Computed values

GeSi3 (space group P3m1) was studied in B3LYP, where its computed smallest direct gap equals 2.256 eV. ZrNb3N4 (space group R-3m) (at 2 GPa) was studied in DFT (PBEsol), where its computed band gap equals 0.00 eV. ordered SrHf0.5Ti0.5O3 (space group I4/m) (+1.2% biaxial strain in the (001) plane) was studied in DFT (PBEsol), where its volume equals 12.8 Å³/atom. Within DFT (PBE), Zr2NbN3 (space group Immm) is found to have a density of 7.527 g/cm³, a mean distance to the nearest neighbour of 2.256 Å, a lattice constant a of 3.203 Å, a lattice constant b of 4.532 Å, a lattice constant c of 9.645 Å and a mean distance from the Nb site to its 6 nearest neighbours of 2.272 Å. Within r2SCAN meta-GGA, Mg4InCrO7 (space group P6_3/mmc) is found to have a magnetic moment of 0.23 μB/atom. Ag2PbSnTe4 (space group I-4) was studied in PET-OMAD-S (machine-learned potential), where its formation energy equals -0.05 eV/atom. Within DFT (PBEsol), Ru5Co (space group P-3m1) is found to have a magnetic moment of 0.17 μB/atom. Within DFT (PBEsol), thortveitite-type Mg2As2O7 (space group C2/m) (+0.8% uniaxial strain along [100]) is found to have an energy relative to the unstrained cell of 0.168 meV/atom and a uniaxial stress, positive in tension of 0.742 GPa.